## Cl₂MoO₂ [P2₁, no. 4]
r2SCAN+D4 results
crystallographic density D_x: 3.00 g cm⁻³
decomposition energy (negative if stable): 46 meV per atom
measured: Cl2MoO2 (phase not stated): density = 3.31 g/cm³ (290 K)

## intermetallic ZrBe₂ [P6/mmm, no. 191]
DFT-PBEsol results
formation enthalpy: -0.16 eV atom⁻¹